First-principles data

Hf$_{5}$Ta$_{2}$W$_{2}$C$_{9}$ (P-3m1) by r²SCAN => magnetic moment 0.00 μB per atom
Na$_{4}$P$_{2}$Se$_{6}$ (P2$_{1}$/c) by r2SCAN+rVV10 => magnetic moment 0.00 μB per atom
Cr$_{3}$Mn$_{13}$Si$_{6}$ (P4mm) by r²SCAN => magnetic moment 0.19 μB per atom
Hg$_{3}$CrO$_{5}$ (P3) by r²SCAN => magnetic moment 0.00 μB per atom
Zn$_{3}$Ta$_{4}$O$_{13}$ (P-1) by r²SCAN => magnetic moment 0.00 μB per atom
Ca$_{6}$CoCr$_{5}$O$_{24}$ (I-4m2) by r2SCAN+U (remark: the magnetic order is undecided) => magnetic moment 0.03 μB per atom
hydridosilsesquioxane (R3m) by r2SCAN+D4 => magnetic moment 0.00 μB per atom
BaPbS$_{2}$ (P2$_{1}$/c) by r2SCAN+rVV10 => magnetic moment 0.00 μB per atom
Sr$_{4}$Ta$_{2}$O$_{9}$ (P2$_{1}$/c) by r²SCAN => magnetic moment 0.00 μB per atom
Zr$_{4}$Ta$_{9}$C$_{11}$ (P-1) by r²SCAN => magnetic moment 0.00 μB per atom
lithium permanganate (Cmcm) by r2SCAN+rVV10 => magnetic moment 0.00 μB per atom
LiB$_{20}$N$_{20}$ (P-1) by r2SCAN+D4 (remark: the magnetic order is undecided) => magnetic moment 0.02 μB per atom
Mg$_{3}$Zr$_{4}$N$_{7}$ (I4/mmm) by r²SCAN => magnetic moment 0.00 μB per atom
NiSe$_{6}$I$_{2}$ (P-1) by r2SCAN+rVV10 => magnetic moment 0.00 μB per atom
Sc$_{2}$Hf$_{2}$N$_{3}$ (R-3m) by r²SCAN => magnetic moment 0.00 μB per atom
Y$_{5}$GaS$_{4}$ (I4/m) by r²SCAN => magnetic moment 0.00 μB per atom
ordered Na$_{0.5}$Li$_{0.5}$F (P4/mmm) by r²SCAN => magnetic moment 0.00 μB per atom
TmSbO$_{4}$ (P-1) by r²SCAN (remark: 4f moments left out) => magnetic moment 0.00 μB per atom
Sc$_{2}$RuSn (Fm-3m) by r²SCAN => magnetic moment 0.00 μB per atom
Y$_{2}$Th$_{4}$SnSe$_{12}$ (Pm) by r2SCAN+rVV10 => magnetic moment 0.00 μB per atom
LaFe$_{9}$Si$_{4}$ (I4/mcm) by r²SCAN => magnetic moment 1.55 μB per atom
CsZr$_{12}$Si$_{12}$Te$_{8}$Se$_{4}$Br (Cmmm) by r2SCAN+rVV10 => magnetic moment 0.00 μB per atom
TaVB$_{2}$ (Pbcm) by r²SCAN => magnetic moment 0.00 μB per atom
aluminium oxide hydroxide (P6$_{3}$mc) by r2SCAN+rVV10 => magnetic moment 0.00 μB per atom